HSE06 ΔSCF on r²SCAN+rVV10 geometries predicts that a Cu atom (in CHCuO2; bonded to 2 O and C, and to 2 O of the surface) of the adsorbed product of the step O-Cu(hfac)* + HCOOH → O-Cu(O2CH)* + Hhfac (earlier: Cu(hfac)2 binds at O-H and loses hfac as Hhfac) on α-cristobalite SiO2(101) with 4.9 Q³ silanols/nm² (at a coverage of 0.61/nm²) (remark: not checked against measurements; the product may have lower forms; less sure, as electrons probably drifted into a level that the hole pulls down; about the mean of a spin-split line; less sure for a transition metal in a compound) has a core-level Cu 2p3/2 binding-energy shift (relative to Cu bonded to 2 O and 2 C in gaseous Cu(hfac)(vtms)) of 1.03 eV.
harmonic transition-state theory on r²SCAN+rVV10//rev-vdW-DF2 gives the reaction Rh(EtCp)(chd)* → Rh(chd)* + (EtCp)* on Rh(211) precovered with 11.2 H per nm² (1.78 nm² cell, chd: 1,3-cyclohexadiene) (remark: the same calculation in rev-vdW-DF2 missed its lab check on clean surfaces' barriers; the saddle has no imaginary mode on a rigid slab; an earlier saddle may be higher; the slab's lower magnetic state isn't used; may be too fast, as any rise to the separated fragments isn't counted) a log10 of the forward rate constant in s⁻¹ (200 °C) of 11.4, a log10 of the forward rate constant in s⁻¹ (300 °C) of 11.7, a log10 of the forward rate constant in s⁻¹ (400 °C) of 11.9 and a log10 of the reaction probability per collision from the gas (300 °C, if the layer doesn't block it) of 0.0.
DFT-r2SCAN predicts that H interstitial in amorphous In-Si-O (In:Si = 5:1) (charge -1 (hydroxyl), O–In bond lengths 2.09 and 2.16 Å, H to next O 1.83 Å) (remark: a learned potential made the glass; this method's wavenumbers just missed their lab check) has a harmonic O-H stretch wavenumber of 3499 cm-1, a O-H bond length of 0.977 Å and a Bader charge of H of 0.61 e.
HSE06 on r²SCAN geometries predicts that heavily selenium-doped germanium (Fd-3m, 3.12% of sites substituted, 1.4×10²¹ cm⁻³) (periodically doped with neutral impurities, r2SCAN cell parameters from before doping, excluding SOC, CB edge read at the L point) (remark: not checked against measurements; its carriers are neither clearly free nor bound; the conduction band edge is ill-defined) has a shift on doping of the lowest level into which the conduction band edge splits of -0.860 eV, a spectral weight of the lowest level into which the conduction band edge splits of 20 %, a shift on doping of the second-lowest level into which the conduction band edge splits of -0.051 eV and a spectral weight of the second-lowest level into which the conduction band edge splits of 74 %.
binary-encounter-Bethe (BEB) theory on Hartree-Fock orbitals with an ωB97M-V threshold predicts that gaseous InBr2I (name: dibromoiodoindium) (remark: this method missed its lab check) has a peak total electron-impact ionization cross section of 16.0 Å².
PBEsol on r²SCAN geometries predicts that Ag-for-Ta substitution in amorphous Ni50Ta50 (averaged over the different sites) (remark: not checked against measurements; a learned potential made the glass; only 2 sites gave a value; sites were chosen for an easy hop of the host's atom) has a binding energy to a neighbouring Ta vacancy (positive if they attract) of 0.12 eV and a barrier to hop into a neighbouring Ta vacancy of 0.18 eV.
r²SCAN+rVV10 predicts that the band of the Hf-Cl stretch of Cl bonded to Hf (mixed with the Hf-O stretch of OH bonded to two Hf; one mode per cell) at the reacting site before the step O-H* + (O)2HfCl2* → (O)3HfCl* + HCl (earlier: HfCl4 binds at O-H and loses Cl as HCl, then the grafted group loses Cl as HCl to another O-H; one surface proton had also moved) on hydroxylated m-HfO2(001) with 7.6 bridging OH/nm² (cell covering 1.1 square nanometres) (remark: such values missed their lab check in r2SCAN+rVV10; less sure, as it couples to atoms that were held) has a harmonic wavenumber of 369 cm-1 and a harmonic wavenumber with D in place of H of 372 cm-1.
LAK on r²SCAN geometries predicts that a Ga atom (bonded to 4 O; 3.98 Å from the defect) at interstitial H (charge -1; as a hydroxyl; nearest metals Ga at 2.5 Å, Zn at 2.6 Å, Ga at 2.7 Å, Zn at 2.7 Å and Zn at 2.7 Å) in amorphous Ga-Zn oxide (Ga:Zn = 1:2) (remark: such values missed their lab check; a learned potential made the glass; metals trap two of the electrons, and in HSE06 such forms are almost never as stable as charge +1) has a quadrupole coupling C_Q of ⁷¹Ga of -12.1 MHz.
rev-vdW-DF2//r²SCAN+rVV10 predicts that the etch step (*Si)2(*SiCl)SnCl → the surface without it + SnCl2(g) (SnCl2 leaving, with its neighbour's Cl; Sn in place of the reacting Si atom) on Si(100)-(2×1), with one Cl on each dimer atom (1.18 nm² cell) (remark: not checked against measurements; for the first to leave a perfect terrace) has a reaction energy (to the adsorbed products, before desorption) of 3.21 eV.
HISS gives an O dangling bond (backed by one Al and one H) with added H near the interface of amorphous Al2O3 on monolayer WSe2 (z = 1.9 Å into amorphous Al2O3, with z = 0 at interface 2) (remark: one site in one model; includes a wider rearrangement of the stack; a lower structure may be missing; not checked against measurements) a passivation reaction energy (negative if exothermic) exchanging atoms with H2 molecules (Fermi level at mid-gap of monolayer WSe2) of -0.73 eV.
HSE06 on r²SCAN geometries gives an H atom (neighbours Ga at 1.55 Å (which has 3 O); nearest O at 2.69 and 2.71 Å) at an O vacancy holding one H (charge 0; as H on metal; the missing O was bonded to 2 In and 1 Ga; nearest metals Ga at 2.0 Å, In at 2.3 Å, In at 2.9 Å, Ga at 3.0 Å and In at 3.5 Å) in low-density a-InGaZnO4 (ρ = 5.24 g/cm³) (remark: a learned potential made the glass; it may ionize in a larger cell; this form is never the stable one in HSE06) a net s spin on the atom (in its PAW sphere) of 0.002 electrons.
r²SCAN+rVV10 gives the reaction Ti-O + CH3OH → Ti-OCH3 + H-O of one molecule with one Ti-O bond in TiO2 with an amorphous structure (scission of a representative 1.97 Å bond, with 6 O around the attacked titanium and 3 Ti around the leaving oxygen, whose other bonds lie 102° and 145° from it) (remark: this method missed its lab check on reaction energies; a learned potential made the glass; other bonds change too; the search is unsure in glasses with a metal; the attacked bond doesn't fully break) a reaction energy (from the free gas and the empty glass, negative if favourable) of 2.71 eV.
DFT-r2SCAN predicts that vanadium (V, which isn't a vacancy) on Si's site in Si2CN4 (Aea2) has a distance from the V atom to its nearest neighbour, N (charge +1) of 1.79 Å, a displacement of the V atom from the lattice site (charge +1) of 0.02 Å, a distance from the V atom to its nearest neighbour, N (charge 0) of 1.84 Å, a displacement of the V atom from the lattice site (charge 0) of 0.12 Å, a distance from the V atom to its nearest neighbour, N (charge -1) of 1.91 Å and a displacement of the V atom from the lattice site (charge -1) of 0.21 Å.
r²SCAN+rVV10 predicts that the reaction Ti(NMe2)3* → Ti(NMe2)2* + NMe2* (further dissociation; following Ti(NMe2)4 → Ti(NMe2)3* + NMe2*; the grafted Ti is bonded to three Ta of the surface) on clean Ta(110) (cell cross-section 1.23 nm² parallel to the surface) (remark: a structure isn't fully relaxed; the starting surface has a lower form) has a Bader charge of the reacting Ti atom at the transition state of 1.37 e and a Bader charge of the reacting N atom at the transition state of -1.27 e.
DFT-r2SCAN gives a Ga atom (bonded to 4 O; 3.74 Å from the defect) at an O vacancy with one H 2.3 Å away (charge -1; as H on metal; the missing O was bonded to 2 Ga and 1 Zn; the metals nearest to the vacant site are Zn at 1.2 Å, Ga at 1.7 Å, Ga at 2.5 Å, Ga at 3.0 Å and Ga at 3.1 Å) in a-Ga-Zn-O (cation ratio Ga:Zn = 2:1) (remark: such values missed their lab check; a learned potential made the glass; metals trap two of the electrons) a quadrupole coupling C_Q of ⁷¹Ga of -6.8 MHz and a field-gradient asymmetry η of 0.59.
DFT-PBEsol predicts that niobium at the coincidence-lattice interface of copper (111) with the nitrogen-terminated (111) face of TiN (area per solute 0.66 nm², supercell with 4:3 surface cells, rotation angle 30°, in-plane strains in TiN of -2.4% and -2.4%) (remark: the same calculation in r2SCAN missed its lab check; an idealized interface, with no sites tried inside the TiN; may depend strongly on the coverage; the two sides sheared, so it depends on the coverage) has a Rice-Wang change in the work of separation per solute atom (negative if embrittling) (solute on the Cu fracture surface) of 2.55 eV.
r²SCAN ΔSCF gives a pair made of Ca incorporated on the Ga sublattice and Be incorporated on the Ga sublattice in monoclinic Ga2O3 (charge 0, on the Ga site with 4 O at 1.84 to 1.87 Å and the Ga site with 6 O at 1.94 to 2.08 Å, atom: Ca with 6 O at 2.15 to 2.43 Å, part of the defect) (remark: such values missed their lab check, which had only other elements) a core-level Ca 2p binding-energy shift (relative to Ca on Ga's site at charge -1) of 1.07 eV, an initial-state part of the Ca 2p shift (relative to Ca on Ga's site at charge -1) of 1.12 eV and a final-state (screening) part of the Ca 2p shift (relative to Ca on Ga's site at charge -1) of -0.05 eV.
DFT-HSE06 gives a near-interface oxygen vacancy in the a-Al2O3/ZnO(11-20) stack (ZnO side of interface 2, d = 0.6 Å, NN = 1 Al + 3 Zn) (remark: one site in one model; shallow levels aren't counted) a stable charge with the Fermi level at the VBM of ZnO of 2 e and a stable charge with the Fermi level at the CBM of ZnO of 0.00 e.
CCSD(T)//ωB97X-D3(BJ) (ωB97X-V for some structures) gives the vapor-phase conversion of WH2(O)F2 and SiH4 into WH3(O)F and SiH3F by exchange of ligands (remark: not checked against measurements; its basis overbinds saddles with such heavy atoms, so the barrier is probably too low) an activation enthalpy at 298 K (from separated reactants, singlet path) of 34.8 kJ/mol.
DFT-HSE06 predicts that N incorporated on the O sublattice in C-type Y2O3 (N↑ − N↓ equivalent to 1 μB at q = +4 and 2 μB at q = +3, higher-lying local minimum at q = +3) (remark: it has rearranged away from the named sites; one charge is never the lowest (negative U); a lower electronic state was found; such values missed their lab check) has a relaxation energy (charge +4, from the geometry of charge +3) of 1.06 eV, a Huang Rhys factor (charge +4, from the geometry of charge +3) of 31, an effective phonon energy (charge +4, along the +4/+3 configuration coordinate) of 29 meV, a relaxation energy (charge +3, from the geometry of charge +4) of 1.08 eV, a Huang Rhys factor (charge +3, from the geometry of charge +4) of 30 and an effective phonon energy (charge +3, along the +4/+3 configuration coordinate) of 30 meV.
rev-vdW-DF2 predicts that CHCHCCHC on the Mo/Si-terminated (110) surface of tetragonal MoSi2 has a net Bader charge on the adsorbate of -3.07 e, a work function change on adsorption (one adsorbate per 1.25 nm²) of -0.23 eV and a highest harmonic wavenumber of the adsorbate of 3020 cm-1.
HISS predicts that an O vacancy plus F close to the interface between amorphous Al2O3 and a MoS2 monolayer (z = 1.5 Å into amorphous Al2O3, with z = 0 at interface 1) (remark: one site in one model; includes a wider rearrangement of the stack; a lower structure may be missing; not checked against measurements) has a binding energy (positive if bound) relative to a free F atom (Fermi level at the VBM of monolayer MoS2) of 3.86 eV, a binding energy (positive if bound) relative to a free F atom (Fermi level at mid-gap of monolayer MoS2) of 4.93 eV and a binding energy (positive if bound) relative to a free F atom (Fermi level at the CBM of monolayer MoS2) of 6.01 eV.
PBE0-D3(BJ)/SMD//B3LYP-D4 gives the aqueous cleavage of the Ti-O bond of Ti(OH)2F-OTi(OH)3 (a cluster model of TiO2) by H2O2 (keeping its O-O bond) (3 further explicit waters, etchant at 1 mol/L, a path on which the metal first binds the new group) (remark: this method missed its lab check; the change with temperature is unreliable; the metal has fewer neighbors than in many solids, so may react far more easily than its film; the metal may hold too few waters; ωB97M-V's barriers on metals are below measured ones; forms with a further bridge, which can be much lower, were left out) a log10 of the Eyring rate per bond in s⁻¹ (80 °C, 1 mol/L of etchant) of 6.9.
LAK on r²SCAN geometries predicts that an O atom (bonded to 3 In and 1 Ga; 3.06 Å from the defect) at interstitial H (charge +1; as a hydroxyl; nearest metals Ga at 2.4 Å, In at 2.6 Å, In at 2.7 Å, In at 3.4 Å and In at 3.6 Å) in a-In-Ga-O (cation ratio In:Ga = 3:1) (remark: such values missed their lab check; a learned potential made the glass) has a quadrupole coupling C_Q of ¹⁷O of 2.41 MHz.
HSE06-D3(BJ)//r²SCAN+rVV10 predicts that the ligand transfer F* + AlCl(CH3)2 → Cl* + AlF(CH3)2, which hands Cl to the added Al atom (originally bonded to 5 F; already with 1 Cl in place of as many F) on α-AlF3(01-12) plus one AlF3 unit (simulation cell with a 1.92 nm² cross-section parallel to the surface) (remark: r2SCAN+rVV10 missed its lab check on barriers; a higher saddle may lie on the way; a lower path may exist; the saddle covers only part of the step) has an activation barrier (from the adsorbed state) of 2.68 eV, a transition-state energy (relative to the separated reactants) of 0.53 eV, a reverse barrier (from the adsorbed products) of 2.95 eV and an overall barrier (largest rise from any state to a later one, desorption included) of 2.68 eV.
r²SCAN on HSE06 geometries predicts that Al on Si's site next to B on Si's site in HfSiO4 (I41/amd) (charge -1, spin 1/2, about Cs symmetry, nucleus: B with 4 O at 1.45 to 1.62 Å, part of the defect, 1.62 Å from the atom with the most spin) (remark: in a test radical the isotropic part was over 25% off the all-electron value) has an isotropic ¹¹B hyperfine coupling a of -15.8 MHz and an axial ¹¹B hyperfine coupling b (A∥ = a + 2b) of 2.19 MHz.
PBEsol on r²SCAN geometries gives a primary knock-on boron atom in BN (hexagonal BN structure, atom with 3 N neighbours, 192 atoms at 0 K, lattice from r2SCAN+rVV10, recoil direction [0.37 -1 0.63 0.62] (58° from a bond), passing 0.6 Å from the N atom 4.1 Å along the path, one run with a 39.1 eV recoil) (remark: not checked against measurements; run without spin, though a magnetic state lies lower) an energy stored in the relaxed damage of 15.19 eV.
DFT-HSE06 predicts that Sc incorporated on the Ga sublattice in ordered Ga0.25Al0.75P (P-43m) (atomically ordered alloy, each species in equilibrium with its pure elemental phase) (remark: a hybrid suits this metal reservoir poorly; not checked against measurements) has a formation energy with Fermi level in mid gap of -0.74 eV, a most stable charge with Fermi level in mid gap of 0.00 e and a formation energy with Fermi level at valence band top (charge 0) of -0.74 eV.
rev-vdW-DF2 on r²SCAN+rVV10 geometries gives a single Br atom on free-standing graphene with a divacancy whose 4 edge carbons are substituted by O (at the top of the permeation barrier) (remark: bonds of the sheet break open) a net spin moment of 0.00 μB.
DFT-PBEsol predicts that P substituting for Ir at the coincidence interface of IrAl(110) with O-terminated α-quartz SiO2(0001) (one solute atom per 1.27 nm², matched at 10:6 surface cells, rotated by 0°, SiO2 strained by 1.4% and -0.6%) (remark: the same calculation in r2SCAN missed its lab check; an idealized interface, with no sites tried inside the SiO2; the partner has distorted; the fracture surfaces are metastable; a lower, rearranged form isn't counted; the conductor would break within itself first; the bare oxygen-rich face may have a lower form) has a Rice-Wang change in the work of separation per solute atom (negative if embrittling) (solute on the IrAl fracture surface) of -0.04 eV.
G0W0@ωB97X-D3(BJ)//ωB97X-D3(BJ) gives gaseous SnCl4(NMe3) (name: tetrachloro(trimethylamine)tin) (remark: not checked against measurements) a binding energy of occupied level 14 (counted from the highest, with levels of like energy grouped) of 21.2 eV, a binding energy of occupied level 15 (counted from the highest, with levels of like energy grouped) of 23.9 eV, a binding energy of occupied level 16 (counted from the highest, with levels of like energy grouped) of 24.1 eV, a binding energy of occupied level 17 (counted from the highest, with levels of like energy grouped) of 24.8 eV, a binding energy of occupied level 18 (counted from the highest, with levels of like energy grouped) of 25.3 eV and a binding energy of occupied level 19 (counted from the highest, with levels of like energy grouped) of 30.2 eV.
binary-encounter-Bethe (BEB) theory on G0W0 levels//ωB97X-D3(BJ) predicts that gaseous SiF(NH2)3 (name: triaminofluorosilane) (remark: not checked against measurements) has a total electron-impact ionization cross section at 70 eV of 12.0 Å², a total electron-impact ionization cross section at 100 eV of 12.0 Å², a total electron-impact ionization cross section at 200 eV of 9.86 Å², a total electron-impact ionization cross section at 500 eV of 5.97 Å² and a total electron-impact ionization cross section at 1000 eV of 3.66 Å².